{"compound": "Ga3N2P", "space_group": "Cmc21", "method": "vdW-DF-C09", "remark": "doubtful: it includes the strain energy of another functional's geometry", "ΔH_f [eV atom⁻¹]": -0.56}
{"compound": "C10H18Br2N4S2Sn", "space_group": "P-1", "system": "+2.4% uniaxial strain along [010]", "method": "r2SCAN+rVV10", "remark": "doubtful: the cells may differ in a second way, such as a distortion that only some of them made, so their differences needn't come from the stated change", "hole effective mass (harmonic mean over directions) [m_0]": 3.903}
{"compound": "Y3ScPt4Ag4", "space_group": "Cm", "method": "GGA-PBEsol", "mean atomic volume [Å³/atom]": 19.2}
{"compound": "cubic Co1 Ir1 Mg1 Sn1", "space_group": "F-43m", "method": "RPA@PBEsol", "remark": "doubtful: it includes the strain energy of another functional's geometry", "ΔH_f [eV atom⁻¹]": -0.23}
{"compound": "zircon-type lutetium orthovanadate", "system": "[110] axis strained uniaxially by +0.5%", "experiment": "LuVO4 (zircon-type, I41/amd): density = 6.266 g/cm³ (single crystal, 296 K, X-ray density, single-crystal X-ray diffraction); unstrained LuVO4 (zircon type, I41/amd): a = 7.024, c = 6.232 Å", "method": "r²SCAN", "a-axis length [Å]": 7.038, "unit-cell parameter c [Å]": 6.227, "volumetric mass density [g/cm^3]": 6.242, "avg. NN distance r_NN [Å]": 1.801, "shortest V nearest-neighbour distance [Å]": 1.711, "longest V–neighbour distance in the first coordination sphere [Å]": 1.711}
{"compound": "rhombohedral As2 S2 Se1", "space_group": "R-3m", "method": "HSE06+D3(BJ)", "calculated minimum direct energy gap [eV]": 1.305}
{"compound": "triclinic C26H8I2F14N2O4", "space_group": "P-1", "method": "r2SCAN+D3(BJ)", "remark": "doubtful", "hole effective mass (harmonic mean over directions) [m_0]": 4.851}
{"compound": "orthorhombic Li4 Mg1 P2", "space_group": "Cmmm", "method": "r2SCAN+D3(BJ)", "volumetric mass density [g/cm^3]": 1.706, "avg. NN distance r_NN [Å]": 2.413, "a-axis length [Å]": 3.827, "b lattice parameter [Å]": 15.09, "unit-cell parameter c [Å]": 3.845, "average of the 16 shortest interatomic distances from the Mg site [Å]": 3.048}
{"compound": "tetragonal carbon tetrachloride", "space_group": "I-42m", "method": "r2SCAN+D3(BJ)", "hole effective mass (harmonic mean over directions) [m_0]": 2.197, "median optical excitation energy [eV]": 11.32}
{"compound": "monoclinic C10H4F3NO2S", "space_group": "P21/c", "method": "LDA", "remark": "doubtful", "hole effective mass (harmonic mean over directions) [m_0]": 5.461}
{"compound": "BaVO3", "space_group": "Pm-3m", "system": "+3% uniaxial strain along [111], other dimensions held", "method": "GGA-PBEsol", "remark": "doubtful", "largest on-site spin moment [μ_B]": 0.292}
{"compound": "tetragonal B1 Ga1 P2", "space_group": "P-4m2", "system": "in the unit cell of GaBAs2", "method": "evGW0@r2SCAN", "calculated minimum direct energy gap [eV]": 1.902}
{"compound": "monoclinic C7H8S", "space_group": "P21", "system": "4 GPa", "method": "r2SCAN+rVV10", "mean atomic volume [Å³/atom]": 8.4}
{"compound": "monoclinic C6H7N3OS", "space_group": "P21/c", "system": "1 GPa", "method": "DD-r2SCANH", "calculated minimum direct energy gap [eV]": 4.526}
{"compound": "monoclinic Ge5 Pb1 Se8", "space_group": "C2/m", "method": "HSE", "near-Fermi-level density of states (DOS, window half-width ≈ 0.4 eV) [states/eV per atom]": 0.394}
{"compound": "tetragonal Ag5 Sr1 Y4", "space_group": "P4/mmm", "method": "PET-OMat-S (machine-learned potential)", "mean atomic volume [Å³/atom]": 25.3}
{"compound": "cubic Lu2 Ni2 O7", "space_group": "Fd-3m", "method": "PET-OMAD-S (machine-learned potential)", "lowest optical-branch frequency at the BZ center (negative for an imaginary mode) [cm⁻¹]": 93.45}
{"compound": "rutile vanadium dioxide", "system": "shear strain of +3% between the [001] and [100] directions", "experiment": "unstrained VO2 (monoclinic): band gap = 0.7 eV (semiconducting phase below 67 C)", "method": "LDA", "calculated E_g [eV]": 0.00}
{"compound": "rhombohedral Cu3 In2", "space_group": "R-3m", "method": "PET-OMat-S (machine-learned potential)", "remark": "without LO-TO splitting", "highest-frequency Γ mode without LO–TO splitting [cm⁻¹]": 220}
{"compound": "cubic Mg1 O4 Sr3", "space_group": "Pm-3m", "method": "PBEsol+U", "mean atomic volume [Å³/atom]": 15.4}
{"compound": "Cs2PdS2", "space_group": "Immm", "method": "SevenNet-l3i5+D3(BJ) (machine-learned potential)", "remark": "without LO-TO splitting", "highest-frequency Γ mode without LO–TO splitting [cm⁻¹]": 299}
{"compound": "tetragonal Ge1 In1 Pt5", "space_group": "P4/mmm", "method": "HSE", "bulk modulus B_0 [GPa]": 212}
{"compound": "hexagonal Au1 Hf1 Zn4", "space_group": "P6/mmm", "method": "GGA-PBEsol", "mean atomic volume [Å³/atom]": 15.4}
{"compound": "rhombohedral Ag1 As1 Ni2 O6", "space_group": "R3", "system": "FM state", "method": "r²SCAN", "largest on-site spin moment [μ_B]": 1.618}